Calculations on the first intermediate in the aqueous cleavage of the Ge-Ge bond of GeH(GeH3)(OH)-GeH3 (a cluster model of germanium) by F⁻ with NH4⁺ (3 further explicit waters, etchant at 1 mol/L, its parts already together, direct path with no adduct; at this point: with the bond broken and a new group on the center) with ωB97M-V/SMD//B3LYP-D4 yield an IAO charge on the central Ge atom of 1.08 e, a q$_{IAO}$(leaving Ge) of -0.38 e and a Wiberg bond index of the newly formed Ge–F bond of 0.55.